Computed values

Al(EtCp)(CH3)2 adsorbed on Al-terminated NiAl(100) | optB88-vdW//rev-vdW-DF2 (remark: the same calculation in rev-vdW-DF2 missed its lab check on binding energies; an adsorbate's ring lies on the surface, and has nearly left its metal) | Gibbs adsorption energy within the harmonic approximation at 200 °C and 10 Pa: -1.40 eV | Gibbs adsorption energy within the harmonic approximation at 300 °C and 10 Pa: -1.06 eV | Gibbs adsorption energy within the harmonic approximation at 400 °C and 10 Pa: -0.73 eV
AlH2I on θ-CuAl2(101), Al/Cu termination | RPBE//rev-vdW-DF2 (remark: the same calculation in rev-vdW-DF2 missed its lab check on binding energies) | Gibbs adsorption energy within the harmonic approximation at 200 °C and 10 Pa: 0.24 eV | Gibbs adsorption energy within the harmonic approximation at 300 °C and 10 Pa: 0.51 eV | Gibbs adsorption energy within the harmonic approximation at 400 °C and 10 Pa: 0.77 eV
Al(N(CH3)2)3 on the Al/Ru-terminated RuAl(110) surface | rev-vdW-DF2 (remark: this method missed its lab check on binding energies) | Gibbs adsorption energy within the harmonic approximation at 200 °C and 10 Pa: -1.40 eV | Gibbs adsorption energy within the harmonic approximation at 300 °C and 10 Pa: -1.07 eV | Gibbs adsorption energy within the harmonic approximation at 400 °C and 10 Pa: -0.74 eV